Computed values

Compound, Symmetry, Theory, Result
Cu₂InGaO₄ (copper indium gallium oxide), #164, HSE06, theoretical band gap 1.87 eV
Sr₃Pd₂₀Ge₆ (strontium palladium germanide), #225, r2SCAN, volume 17.0 Å³/atom
PdPtCu₆ intermetallic, #123, r2SCAN, states at the Fermi level per eV per atom of its element (Pd 4d) 0.17; states at the Fermi level per eV per atom of its element (Pt 5d) 0.24; states at the Fermi level per eV per atom of its element (Cu 3d) 0.18
Hf₂FeGe (hafnium iron germanide), #11, r2SCAN, "sizes of spin moments (with spin-orbit coupling, Fe) 2.05 μB"
B2 MgAu, -, r2SCAN, energy of formation -0.61 eV/atom
Zr₂CN, #15, r2SCAN, bulk modulus 247 GPa
Heusler LuPd₂In, #225, r2SCAN, states at the Fermi level 0.43 per eV per atom
NbGaSi, Cmcm, r2SCAN, "electrons per atom (filled shells, Si 3p) 2.6; band centre from the Fermi level (filled shells, Si 3p) -4.52 eV"
AgCuNi2F8, Cmmm, r2SCAN+U, mean Bader basin volume (Ag) 14.9 Å³; mean Bader basin volume (Cu) 8.5 Å³; mean Bader basin volume (Ni) 9.1 Å³; mean Bader basin volume (F) 12.9 Å³
In₃SnBi intermetallic, #12, r2SCAN+rVV10, "electrons per atom (filled shells, In 5s) 1.3; band centre from the Fermi level (filled shells, In 5s) -4.91 eV; electrons per atom (filled shells, In 5p) 1.8; band centre from the Fermi level (filled shells, In 5p) -3.44 eV; electrons per atom (filled shells, Sn 5s) 1.5; band centre from the Fermi level (filled shells, Sn 5s) -6.86 eV"
Ti₄Sb (titanium antimonide), #74, r2SCAN, net spin moment (with spin-orbit coupling) 1.05 μB per formula unit
KIr2As2, I4/mmm, r2SCAN, permittivity at 633 nm (ε1) 11; permittivity at 633 nm (ε2) 8.5
ZnScCrS₄ (zinc scandium chromium sulfide), #74, r2SCAN, largest spin moment within a sphere 2.76 μB; best other order less best altermagnet -25 meV per magnetic atom
TlBiMg₂O₆ (thallium bismuth magnesium oxide), #146, r2SCAN, distance to the next valence band 0.00 eV
C₆H₉NO₅S, #4, r2SCAN+rVV10, bulk over shear modulus 2.59; longitudinal sound speed 4.41 km/s; transverse sound speed 2.23 km/s; mean sound speed 2.50 km/s; Debye temperature 358 K; minimum lattice thermal conductivity 1.1 W/(m K)
Th3Ni5, P-62m, r2SCAN, states at the Fermi level 0.57 per eV per atom
Ba5Er2Al2ZrO13, P63/mmc, r2SCAN, quadrupole coupling size (Zr) 14.8 MHz; highest NQR line (Zr) 4.43 MHz
La₂Au₆Ga intermetallic, #164, r2SCAN, "electrons per atom (filled shells, La 5d) 2.1; band centre from the Fermi level (filled shells, La 5d) -3.21 eV; electrons per atom (filled shells, La 4f) 0.2; band centre from the Fermi level (filled shells, La 4f) -2.60 eV; electrons per atom (filled shells, Au 5d) 9.6; band centre from the Fermi level (filled shells, Au 5d) -4.70 eV"
LaY intermetallic, #59, r2SCAN, "electrons per atom (filled shells, La 5d) 2.4; band centre from the Fermi level (filled shells, La 5d) -0.99 eV; electrons per atom (filled shells, La 4f) 0.1; band centre from the Fermi level (filled shells, La 4f) -0.53 eV; electrons per atom (filled shells, Y 4d) 1.9; band centre from the Fermi level (filled shells, Y 4d) -0.87 eV"
Rb₂CuBr₇ (rubidium copper bromide), #139, r2SCAN + spin-orbit coupling, r2SCAN gap with the coupling 0.56 eV
Sc₃BC₃, #123, HSE06, theoretical band gap 0.00 eV
CsRbAgSb (cesium rubidium silver antimonide), #40, r2SCAN+rVV10, mean Bader basin volume (Cs) 40.3 Å³; mean Bader basin volume (Rb) 32.1 Å³; mean Bader basin volume (Ag) 34.1 Å³; mean Bader basin volume (Sb) 49.6 Å³
NH₄MnBr₃, #173, r2SCAN+U+rVV10 shifted to the HSE06 gap, onset of direct absorption at 1 per μm 4.84 eV; theoretical onset above band gap 0.14 eV; onset of direct absorption at 10 per μm 5.02 eV; direct absorption at 589 nm 0.00 per μm; efficiency of an ideal solar cell 0.5 μm thick by direct absorption 0.0 %
SrPdZn2In, Imm2, r2SCAN, nearest neighbours (Pd–Zn) 2.53 Å; nearest neighbours (Pd–In) 2.68 Å; nearest neighbours (Sr–Zn) 3.35 Å